Task: estimate the r2SCAN+D4 result for B<sub>4</sub>As<sub>3</sub>P (No. 186) (remark: doubtful: it includes the strain energy of another functional's geometry).
Answer: enthalpy of mixing ΔH<sub>mix</sub> from the P63mc end members BP and BAs 5.444 meV/atom